Calculated properties

gas-phase reaction BEt3 + NH3 → BEt2(NH2) + C2H6 by transition-state theory on CCSD(T)//PBE0-D3(BJ) (remark: not checked against measurements; the barrier from the reactants' complex may be much higher) → log10 of the pseudo-first-order rate coefficient (s⁻¹) at 200 °C under 100 Pa of the co-reactant -8.3, log10 of the pseudo-first-order rate coefficient (s⁻¹) at 300 °C under 100 Pa of the co-reactant -6.4, log10 of the pseudo-first-order rate coefficient (s⁻¹) at 400 °C under 100 Pa of the co-reactant -5.0
bare W(110) surface, reaction [C2H5S]* + Hf(NMe2)4 → NMe2* + [C2H5S]Hf(NMe2)3 (Hf(NMe2)4 = tetrakis(dimethylamido)hafnium) at a full inhibitor layer of diethyl sulfide (bound by Et2S → C2H5S* + C2H5*; 2.7 per nm²), cell footprint 1.48 nm², gas pressure set to 10 Pa by transition-state theory on optB88-vdW//r²SCAN+rVV10 (remark: not checked against measurements; from a constrained structure, not a true saddle; the constraint may raise the top; with estimated vibrations) → log10[k(250 °C)/s⁻¹] for the adsorbed precursor state reacting -10.9
aqueous conversion of [Cd(C3H4N2)(H2O)5]²⁺ (octahedral, singlet, ligand bound by 1 ring N, protonated at ring N) to [Cd(C3H4N2)(H2O)4]²⁺ (trigonal bipyramidal, singlet, ligand bound by 1 ring N, protonated at ring N), balanced by liquid water; ligand, in any protonation state: pyrazole by LC-ωPBE-D3(BJ)/SMD//B3LYP-D4 with no outer waters (remark: not checked against measurements) → Gibbs energy change under standard-state conditions at 25 °C 3.5 kJ/mol
hafnium zirconate (HfZrO4) (space group P-1, triclinic), gadolinium substitutional on zirconium, atomically ordered alloy by r2SCAN → nearest-neighbour distance d_NN of Gd (neighbour: O), charge +1 2.19 Å, displacement of Gd from the lattice site in charge state +1 0.19 Å, nearest-neighbour distance d_NN of Gd (neighbour: O), charge 0 2.19 Å, displacement of Gd from the lattice site in charge state 0 0.12 Å